DFT results

Within r2SCAN, the (211) surface of MnFe2Co (F-43m) is found to have a surface energy of 2.36 J/m².
Within r2SCAN, the (130) surface plane of eta-AuSn$_4$ (Ccce, No. 68) is found to have a surface energy of 0.45 J/m².